Compound & System & Method & Remark & Energy relative to the polar o-phase (Pca2_1) film [meV per formula unit] \\
\hline
P42/nmc tetragonal Hf$_{0.5}$Zr$_{0.5}$O$_2$, Al on 6.25% of cation sites, compensating O vacancies on 1.56% of O sites & epitaxial constraint: polar phase (001), biaxial strain 0%, orientation of lowest energy for this phase, 1 SQS, Hf$_{15}$Zr$_{15}$Al$_2$O$_{63}$ & r2SCAN+rVV10 & this method missed its lab check; the tetragonal cell is distorted, and is tetragonal only on average & 13.8 \\
antipolar orthorhombic (Pbca) ZrO2 with Ca on 3.12% of the cation sites and compensating vacancies on 1.56% of the O sites & clamped to the polar phase's (111) plane at +1% biaxial strain, in its own lowest orientation, one quasi-random Zr31CaO63 cell & r²SCAN & not checked against measurements & -2.6 \\
P42/nmc tetragonal HfO$_2$, Mg on 3.12% of cation sites, compensating O vacancies on 1.56% of O sites & epitaxial constraint: polar phase (001), biaxial strain +1%, orientation of lowest energy for this phase, 1 SQS, Hf$_{31}$MgO$_{63}$ & r2SCAN+rVV10 & this method missed its lab check; the tetragonal cell is distorted, and is tetragonal only on average & 61.5 \\
Ce-doped antipolar orthorhombic Pbca Hf$_{0.5}$Zr$_{0.5}$O$_2$ with 6.25% of the cation sites occupied by Ce & epitaxial constraint: polar phase (001), biaxial strain -1%, orientation of lowest energy for this phase, 1 SQS, Hf$_{15}$Zr$_{15}$Ce$_2$O$_{64}$ & HSE06 on r2SCAN+rVV10 geometries & not checked against measurements & -12.9 \\
HfO$_2$ in space group Pca2₁ (No. 29) & polar-phase (101) in-plane lattice, ε$_∥$ = +1%, this phase in its lowest-energy epitaxial orientation & HSE06 on r2SCAN+rVV10 geometries & not checked against measurements & -0.4 \\
tetragonal (P42/nmc) ZrO2 & clamped to the polar phase's (001) plane at -2% biaxial strain, in its own lowest orientation & HSE06 on r2SCAN+rVV10 geometries & the same calculation in r2SCAN+rVV10 missed its lab check & 22.2 \\
P42/nmc tetragonal Hf$_{0.5}$Zr$_{0.5}$O$_2$, Ca on 3.12% of cation sites, compensating O vacancies on 1.56% of O sites & epitaxial constraint: polar phase (111), biaxial strain 0%, orientation of lowest energy for this phase, 1 SQS, Zr$_{16}$Hf$_{15}$CaO$_{63}$ & r2SCAN+rVV10 & this method missed its lab check & 36.6 \\
Ga-doped monoclinic Hf$_{0.5}$Zr$_{0.5}$O$_2$ (P21/c) with Ga on 6.25% of cation sites and charge-compensating vacancies on 1.56% of O sites & epitaxial constraint: polar phase (001), biaxial strain -2%, orientation of lowest energy for this phase, 1 SQS, Hf$_{15}$Zr$_{15}$Ga$_2$O$_{63}$ & r2SCAN+rVV10 & not checked against measurements & -26.8 \\
antipolar Pbca phase of HfO$_2$ with Ba substituted on 3.12% of the cation sites and 1.56% of the O sites vacant for charge compensation & epitaxial constraint: polar phase (111), biaxial strain +3%, orientation of lowest energy for this phase, 1 SQS, Hf$_{31}$BaO$_{63}$ & PBEsol & not checked against measurements & -0.6 \\
antipolar Pbca phase of HfO$_2$ with Ca substituted on 3.12% of the cation sites and 1.56% of the O sites vacant for charge compensation & epitaxial constraint: polar phase (001), biaxial strain -3%, orientation of lowest energy for this phase, 1 SQS, Hf$_{31}$CaO$_{63}$ & LDA & not checked against measurements & -91.4 \\
polar Pca2₁ phase of HfO$_2$ with 6.25 cat.% Ti & epitaxial constraint: polar phase (111), biaxial strain 0%, orientation of lowest energy for this phase, 1 SQS, Hf$_{30}$Ti$_2$O$_{64}$ & HSE06 on r2SCAN+rVV10 geometries & not checked against measurements & 0.0 \\
polar orthorhombic (Pca21) ZrO$_2$ with Sc on 6.25% of the cation sites and compensating vacancies on 1.56% of the O sites & epitaxial constraint: polar phase (111), biaxial strain -1%, orientation of lowest energy for this phase, 1 SQS, Zr$_{30}$Sc$_2$O$_{63}$ & LDA & not checked against measurements & -0.6 \\